First-principles data

| compound | space group | system | functional | remark | Bader charge of the Re atom in charge state +1 [e] |
|---|---|---|---|---|---|
| MgZn3Se4 | P-43m | Re on Zn's site, an ordered alloy | DFT-r2SCAN | this charge state isn't settled | 0.83 |